Simulation summary

Crystal; Case; Functional; Remark; Filled Kohn-Sham defect level relative to the conduction band minimum, charge 0 [eV]
V_O in a-In-Si-O (In:Si = 14:1); mean across sites; HISS; "a learned potential made the glass; leaves out levels buried in the valence band, so may be too shallow; some of its traps are shallow in r2SCAN, and may ionise in a larger cell"; -1.27